First-principles data

HSE06 predicts that CuMgP2O7 in P-1 has an electronic permittivity of 2.87, a refractive index of 1.69, a birefringence of 0.084, a reflectance below the gap of 0.066 and an electronic polarisability of 10.8 Å³ per formula unit.

HSE06 gives the lanthanum yttrium oxide LaY7O12 in I212121, orthorhombic an electronic permittivity of 3.54, a refractive index of 1.88, a birefringence of 0.004, a reflectance below the gap of 0.094 and an electronic polarisability of 33.6 Å³ per formula unit.

r2SCAN+U and HSE06 gives the barium iron indium oxide Ba2FeInO5 in Imma, orthorhombic an electronic permittivity of 4.07, an ionic permittivity of 12.5, a refractive index of 2.02, a birefringence of 0.029, a reflectance below the gap of 0.114 and an electronic polarisability of 17.3 Å³ per formula unit.

HSE06 predicts that CaB2C6 in Fmm2 has an electronic permittivity of 8.87, a refractive index of 2.98, a birefringence of 1.675, a reflectance below the gap of 0.247 and an electronic polarisability of 17.7 Å³ per formula unit.

r2SCAN and HSE06 gives Gd2Mo3O12 in P-421m an electronic permittivity of 3.13, an ionic permittivity of 5.24, a refractive index of 1.77, a birefringence of 0.046, a reflectance below the gap of 0.077 and an electronic polarisability of 29.3 Å³ per formula unit. Experimentally, Gd2Mo3O12 (phase not stated) has a refractive index of 1.901 (single crystal, at 633 nm, along c, mm2 phase).

r2SCAN and PBEsol+U predicts that the silver chromium selenide AgCrSe2 in R3m, rhombohedral has an electronic permittivity of 14.9, an ionic permittivity of 4.05, a refractive index of 3.86, a birefringence of 0.173, a reflectance below the gap of 0.346 and an electronic polarisability of 16.6 Å³ per formula unit.

r2SCAN+U and HSE06 gives the magnesium iron niobium oxide Mg2FeNbO6 in R3, rhombohedral an electronic permittivity of 4.44, an ionic permittivity of 16.4, a refractive index of 2.11, a birefringence of 0.056, a reflectance below the gap of 0.127 and an electronic polarisability of 13.5 Å³ per formula unit.

HSE06 predicts that In(IO3)2(OH)·H2O in P-1 has an electronic permittivity of 3.36, a refractive index of 1.83, a birefringence of 0.185, a reflectance below the gap of 0.086 and an electronic polarisability of 18.3 Å³ per formula unit.

r²SCAN gives Li4P2O8·4H2O in P21/c, monoclinic (remark: has imaginary modes) an electronic permittivity of 2.28, a refractive index of 1.51, a birefringence of 0.050, a reflectance below the gap of 0.041, an electronic polarisability of 17.3 Å³ per formula unit and a highest polar longitudinal frequency of 3710 cm-1.

HSE06 gives CaMg2(PO4)2 in P-3, trigonal an electronic permittivity of 2.34, a refractive index of 1.53, a birefringence of 0.001, a reflectance below the gap of 0.044 and an electronic polarisability of 12.9 Å³ per formula unit.

HSE06 gives LiTiSi2O6 pyroxene an electronic permittivity of 3.04, a refractive index of 1.74, a birefringence of 0.020, a reflectance below the gap of 0.073 and an electronic polarisability of 10.3 Å³ per formula unit.

r²SCAN gives the lanthanum molybdenum oxide La6MoO12 in R-3, rhombohedral an electronic permittivity of 4.58, an ionic permittivity of 27.1, a refractive index of 2.14, a birefringence of 0.072, a reflectance below the gap of 0.132 and an electronic polarisability of 39.5 Å³ per formula unit.

HSE06 predicts that Ba2ZnF8 in C2/m has an electronic permittivity of 3.26, a refractive index of 1.80, a birefringence of 0.464, a reflectance below the gap of 0.082 and an electronic polarisability of 16.6 Å³ per formula unit.

HSE06 gives the barium neodymium palladium oxide BaNd2PdO5 in P4/mbm, tetragonal an electronic permittivity of 4.74, a refractive index of 2.18, a birefringence of 0.081, a reflectance below the gap of 0.137 and an electronic polarisability of 17.9 Å³ per formula unit.

HSE06 gives NaSi2O4(OH)·H2O in Fdd2, orthorhombic an electronic permittivity of 2.24, a refractive index of 1.50, a birefringence of 0.027, a reflectance below the gap of 0.040 and an electronic polarisability of 9.01 Å³ per formula unit. Measurements on it find a refractive index of 1.523 (grumantite, at 589 nm, greatest principal value).

HSE06 gives the lanthanum aluminum molybdenum oxide LaAlMoO6 in P312, trigonal an electronic permittivity of 4.20, a refractive index of 2.05, a birefringence of 0.063, a reflectance below the gap of 0.119 and an electronic polarisability of 14.1 Å³ per formula unit.

HSE06 predicts that betaII-Li2FeSiO4 has an electronic permittivity of 2.91, a refractive index of 1.71, a birefringence of 0.040, a reflectance below the gap of 0.068 and an electronic polarisability of 7.63 Å³ per formula unit.

r2SCAN+U+rVV10 and HSE06 gives the nickel tantalum fluoride NiTa2F12 in P-1, triclinic an electronic permittivity of 2.28, an ionic permittivity of 2.98, a refractive index of 1.51, a birefringence of 0.008, a reflectance below the gap of 0.041 and an electronic polarisability of 13.8 Å³ per formula unit.

HSE06 predicts that the sodium erbium oxide NaErO2 in R-3m, rhombohedral has an electronic permittivity of 3.21, a refractive index of 1.79, a birefringence of 0.176, a reflectance below the gap of 0.080 and an electronic polarisability of 5.41 Å³ per formula unit.

HSE06 predicts that the copper mercury oxide Cu2HgO4 in I41/a, tetragonal has an electronic permittivity of 7.99, a refractive index of 2.83, a birefringence of 0.611, a reflectance below the gap of 0.228 and an electronic polarisability of 13.0 Å³ per formula unit.

HSE06 predicts that Zn2GeSe4 in I-42m has an electronic permittivity of 6.31, a refractive index of 2.51, a birefringence of 0.058, a reflectance below the gap of 0.185 and an electronic polarisability of 26.2 Å³ per formula unit.

HSE06 predicts that the magnesium cadmium telluride MgCdTe2 in Cm, monoclinic has an electronic permittivity of 5.89, a refractive index of 2.43, a birefringence of 0.012, a reflectance below the gap of 0.173 and an electronic polarisability of 20.1 Å³ per formula unit.

HSE06 predicts that the platinum selenide PtSe2 in R-3m, rhombohedral has an electronic permittivity of 13.2, a refractive index of 3.63, a birefringence of 1.250, a reflectance below the gap of 0.323 and an electronic polarisability of 13.0 Å³ per formula unit.

r2SCAN and r2SCAN+rVV10 gives Cd2ZnSe2S in Cmc21 an electronic permittivity of 6.06, an ionic permittivity of 3.34, a refractive index of 2.46, a birefringence of 0.018, a reflectance below the gap of 0.178 and an electronic polarisability of 22.5 Å³ per formula unit.

HSE06 predicts that the magnesium cadmium selenide MgCd4Se5 in R3m, rhombohedral has an electronic permittivity of 5.64, a refractive index of 2.38, a birefringence of 0.015, a reflectance below the gap of 0.166 and an electronic polarisability of 40.5 Å³ per formula unit.

HSE06 gives CuZrF6 in P-1 an electronic permittivity of 2.22, a refractive index of 1.49, a birefringence of 0.028, a reflectance below the gap of 0.039 and an electronic polarisability of 7.89 Å³ per formula unit.

r2SCAN and r2SCAN+rVV10 predicts that CdS in R3m has an electronic permittivity of 5.42, an ionic permittivity of 3.34, a refractive index of 2.33, a birefringence of 0.009, a reflectance below the gap of 0.159 and an electronic polarisability of 7.12 Å³ per formula unit. As measured, CdS (P63mc) has an electronic permittivity of 5.27 (298 K) and a size of the birefringence of 0.023 (cadmium yellow pigment). As measured, CdS (greenockite, P63mc) has a refractive index of 2.506 (at 589 nm).

HSE06 gives MnIn2O4 in Fd-3m an electronic permittivity of 3.88, a refractive index of 1.97, a birefringence of 0.000, a reflectance below the gap of 0.107 and an electronic polarisability of 10.8 Å³ per formula unit.

r²SCAN gives Bi(CO3)F in P-62m, hexagonal (remark: has imaginary modes) an electronic permittivity of 4.17, a refractive index of 2.04, a birefringence of 0.235, a reflectance below the gap of 0.117, an electronic polarisability of 8.67 Å³ per formula unit and a highest polar longitudinal frequency of 1565 cm-1.

HSE06 gives AlSbO4 in Cmmm, orthorhombic an electronic permittivity of 3.58, a refractive index of 1.89, a birefringence of 0.134, a reflectance below the gap of 0.095 and an electronic polarisability of 6.75 Å³ per formula unit.

r²SCAN gives marcasite-type OsP2 an electronic permittivity of 16.2, an ionic permittivity of 11.3, a refractive index of 4.02, a birefringence of 0.465, a reflectance below the gap of 0.362 and an electronic polarisability of 8.84 Å³ per formula unit.

HSE06 predicts that the magnesium iron gallium oxide MgFeGaO4 in Imma, orthorhombic has an electronic permittivity of 3.79, a refractive index of 1.95, a birefringence of 0.088, a reflectance below the gap of 0.103 and an electronic polarisability of 8.55 Å³ per formula unit.